Computed values

* Al(N(CH3)2)3 adsorbed on Al-terminated RuAl(100) precovered with 16.1 O per nm², supercell area of 1.61 nm²: optB88-vdW//rev-vdW-DF2 (remark: the same calculation in rev-vdW-DF2 missed its lab check on clean surfaces; the surface itself rearranges; the layer rearranges into a lower form than its reference; may include a further rebuilding of the surface) ΔE$_{ads}$ (negative for stable adsorption) -3.68 eV, adsorption energy difference from the bare surface (positive if weaker) -0.63 eV
* SiH2Cl2 adsorbed on GaAs(100)-(2×2), ending in As dimers with one H each, coverage 0.78 per nm², intact: rev-vdW-DF2//r2SCAN+rVV10 (remark: not checked against measurements) binding energy to the surface (negative if bound) -0.35 eV
* SiH$_{2}$I$_{2}$ adsorbed on the Si-terminated NbSi$_{2}$(10$\bar{1}$2) surface precovered with 13.7 Si atoms/nm², supercell area of 1.53 nm²: rev-vdW-DF2 (remark: this method missed its lab check on clean surfaces; the layer has a lower arrangement that the search missed) ΔE$_{ads}$ (negative for stable adsorption) -0.66 eV
* SiH$_{2}$Cl$_{2}$ adsorbed on the Si-terminated (011) surface of MnP-type RhSi (axes b < a < c) with 17.7 F per nm² adsorbed beforehand, supercell area of 1.58 nm²: r2SCAN+rVV10//rev-vdW-DF2 (remark: the same calculation in rev-vdW-DF2 missed its lab check on clean surfaces; the surface itself rearranges; the layer rearranges into a lower form than its reference; an adsorbed state may be short-lived; the layer has a lower arrangement that the search missed; may include a further rebuilding of the surface) ΔE$_{ads}$ (negative for stable adsorption) -0.36 eV, adsorption energy difference from the bare surface (positive if weaker) 0.16 eV